DFT results

## Co1 Ge1 Te1 in Pbca, neutral germanium interstitial (Ge_{i}), relative to the pure elements, supercell of 24 atoms
MACE-MPA-0 (machine-learned potential) results
defect formation energy: 2.6 eV